{"formula": "rhombohedral Mg2CdZn2O5 (magnesium cadmium zinc oxide)", "sg": "R3m", "case": "neutral zinc self-interstitial (Zn_i), 30-atom cell, μ_i = μ_i(pure element)", "xc": "revTPSS", "remark": "doubtful: it includes the strain energy of another functional's geometry", "formation energy E_f [eV]": 1.53}
{"formula": "rhombohedral Zr2IrAuSn2 intermetallic", "sg": "R3m", "case": "(11-20) slab, 11.3 Å slab", "xc": "GGA-PBEsol", "γ_surf [J m⁻²]": 1.87}
{"formula": "orthorhombic Li2CdGeO4", "sg": "C2221", "case": "neutral oxygen vacancy (V_O) (next to 1 Ge), 32-atom cell, μ_i = μ_i(pure element)", "xc": "GGA-PBE", "formation energy E_f [eV]": 3.24}
{"formula": "tetragonal BaNiS2 (barium nickel sulfide)", "sg": "P4/nmm", "xc": "r²SCAN", "remark": "doubtful: it includes the strain energy of another functional's geometry", "ΔH_f [eV/atom]": -1.41}
{"formula": "trigonal Ba2SrO3 (barium strontium oxide)", "sg": "P-3m1", "case": "lanthanum-on-barium substitution (La_Ba), dopant: La, 12.5%", "xc": "PBE+D3(BJ)", "remark": "doubtful", "net spin magnetic moment per cell [μB]": 0.001, "largest local spin magnetic moment μ_spin [μB]": 0.000}
{"formula": "CuInAl", "case": "(110) film, about 9 Å thick, with Mg for the outermost In", "xc": "LDA", "remark": "doubtful", "N(E) within ~0.2 eV of E_F [states/eV per atom]": 0.340}
{"formula": "hexagonal GaSe (gallium selenide)", "sg": "P63/mmc", "xc": "PET-MAD-S 1.6 (machine-learned potential)", "ΔH_f [eV/atom]": -0.30, "lab value": "GaSe (phase not stated): formation enthalpy = -38.5 kcal/mol (298 K)"}
{"formula": "triclinic NbOI2 (niobium oxide diiodide)", "sg": "P1", "case": "neutral niobium vacancy (V_Nb), 32-atom supercell", "xc": "r2SCAN0", "computed occupied-unoccupied gap [eV]": 2.044, "net spin magnetic moment per cell [μB]": 1, "largest local spin magnetic moment μ_spin [μB]": 0.537}
{"formula": "beta-gallium oxide(100) surface", "case": "6.0 Å slab", "xc": "GGA-PBE", "VBM depth below vacuum [eV]": 7.05}
{"formula": "orthorhombic magnesium silicon nitride", "sg": "Pna21", "xc": "r²SCAN", "computed band gap E_g [eV]": 4.80, "lab value": "band gap = 5.6 eV (X-ray emission and absorption)"}
{"formula": "tetragonal RuFe2Ni intermetallic", "sg": "P4/mmm", "xc": "GGA-PBEsol", "remark": "without LO-TO splitting", "highest optical phonon frequency at Γ [cm^-1]": 244}
{"formula": "ferroelectric lithium niobate", "case": "neutral lithium vacancy (V_Li), 40-atom supercell", "xc": "GGA-PBEsol", "net spin magnetic moment per cell [μB]": 0.999, "largest local spin magnetic moment μ_spin [μB]": 0.092}
{"formula": "AlSnN2Br", "case": "(100) film, about 7 Å thick (on the ordered crystal's own axes), with I for the outermost Br", "xc": "GGA-PBE", "computed band gap E_g [eV]": 0.00}
{"formula": "rhombohedral VCoNiSi3 (vanadium cobalt nickel silicide)", "sg": "R3m", "case": "neutral cobalt antisite on the silicon site (Co_Si) (next to 3 Co and 1 Ni), 24-atom cell, μ_i = μ_i(pure element)", "xc": "PET-OMat-S (machine-learned potential)", "formation energy E_f [eV]": 1.81}
{"formula": "HfTiCl8", "sg": "P2", "xc": "PET-OMat-S+D3(BJ) (machine-learned potential)", "ΔH_f [eV/atom]": -1.99}
{"formula": "tetragonal Ti2CN(110) surface", "sg": "P4/mmm", "case": "4.3 Å slab", "xc": "LDA", "computed band gap E_g [eV]": 0.00}